First-principles data

Compound	Space group	Case	Method	Remark	Result
AuGaTe2	I4/mcm	-	PET-MAD-S 1.6 (machine-learned potential)	doubtful: it relaxed to a cell whose proportions differ from the given one's by over 8%	min. optical phonon freq. at Γ (imag. as negative) -59.11 cm⁻¹
PtCo4Fe5	No. 123	-	EAM (force field)	doubtful: it relaxed to a cell whose proportions differ from the given one's by over 8%	min. optical phonon freq. at Γ (imag. as negative) 75.30 cm⁻¹
BaPt2BiSb	P21/m	-	PET-OMat-S (machine-learned potential)	-	min. optical phonon freq. at Γ (imag. as negative) 29.99 cm⁻¹
NbLa3O7	No. 62	-	r2SCAN	-	min. optical phonon freq. at Γ (imag. as negative) 31.63 cm⁻¹; average ε∞ 4.578; static refractive index n(0) averaged over directions 2.140
Mg2Zn5S5Se2	Cm	-	PET-OMat-S (machine-learned potential)	-	min. optical phonon freq. at Γ (imag. as negative) 58.78 cm⁻¹
C17H22B10	No. 2	external pressure of 1.5 GPa	MACE-MPA-0+D3(BJ) (machine-learned potential)	-	min. optical phonon freq. at Γ (imag. as negative) 37.83 cm⁻¹
CuAuSb	No. 216	-	optB88-vdW	-	min. optical phonon freq. at Γ (imag. as negative) 92.63 cm⁻¹
Sn4HfS8Se2	No. 12	-	PET-OMat-S+D3(BJ) (machine-learned potential)	-	min. optical phonon freq. at Γ (imag. as negative) 35.00 cm⁻¹
ordered GaTe0.5S0.5	No. 123	-	PET-OMat-S (machine-learned potential)	-	min. optical phonon freq. at Γ (imag. as negative) -127.9 cm⁻¹
Pd5Pt2Co	No. 139	-	MACE-MPA-0 (machine-learned potential)	-	min. optical phonon freq. at Γ (imag. as negative) 89.59 cm⁻¹
Pd6Se	R-3m	-	PET-OMat-S (machine-learned potential)	-	min. optical phonon freq. at Γ (imag. as negative) 33.69 cm⁻¹
L12 Pd3Ti	-	(111) plane strained biaxially by +1.2%	HSE06	-	min. optical phonon freq. at Γ (imag. as negative) 109.9 cm⁻¹
CaSiN2	No. 122	-	PBEsol	-	min. optical phonon freq. at Γ (imag. as negative) 158.4 cm⁻¹; average ε∞ 5.068; static refractive index n(0) averaged over directions 2.251; extraordinary minus ordinary refractive index -0.033
CrCa2O3Br	No. 129	-	rVV10	not the ground state	min. optical phonon freq. at Γ (imag. as negative) -33.95 cm⁻¹
WCs2Cl4I2	No. 139	-	PET-MAD-S 1.6 (machine-learned potential)	-	min. optical phonon freq. at Γ (imag. as negative) 27.09 cm⁻¹
VMgN2	No. 194	-	PET-OMat-S (machine-learned potential)	-	min. optical phonon freq. at Γ (imag. as negative) 139.9 cm⁻¹